DFT results

| compound | case | method | remark | harmonic vibrational frequency [cm⁻¹] |
|---|---|---|---|---|
| hydroxylated α-cristobalite SiO₂(101) (single silanols, 4.9 OH/nm²) | band of the O-H stretch of hydrogen-bonded OH bonded to Si (one mode per cell) at the reacting site after the step Ta-O-H* + HfCl4 → Ta-O-HfCl3* + HCl (earlier: TaCl5 binds at O-H and loses Cl as HCl, then H2O replaces the grafted group's Cl with OH, releasing HCl (four times)), cell area 1.6 nm² | rev-vdW-DF2 | such values missed their lab check in r2SCAN+rVV10; the product may have lower forms | 3346 |